DFT results

Calculations on the Au_Si–C_Si pair in diamond cubic silicon (charge -1, spin 1, about C3v symmetry, nucleus: Si with 4 Si at 2.36 to 2.37 Å, 5.97 Å from the atom with the most spin, mean of 6 alike) with DD-PBE0 on HSE06 geometries yield a local spin population from Voronoi analysis of 0.035 electrons.